First-principles data

AgSiP (R3m) by r2SCAN → mean on site force constant (Ag) 67 N/m, mean on site force constant (Si) 223 N/m, mean on site force constant (P) 233 N/m